DFT results

HSE06 ΔSCF on r²SCAN+rVV10 geometries predicts that a surface Hf atom (bonded to 5 O and N, and to O of the adsorbate; 1.2 Å below the adsorbate-free surface's top heavy atom) beside reacted acetic acid (split into C2H3O2 (on Hf) and H (on N)) on aminated m-HfO2(001) (3.8 μ-NH2 nm⁻², 3.8 μ-OH nm⁻²) (adsorbed at a surface density of 0.95 × 10¹⁴ per cm²) (remark: its lab check passed, but had no case like this; the surface is metastable, as it has a lower form; other products may be lower; less sure for a transition metal in a compound) has a core-level Hf 4f7/2 binding-energy shift (relative to the substrate's own line) of 0.02 eV.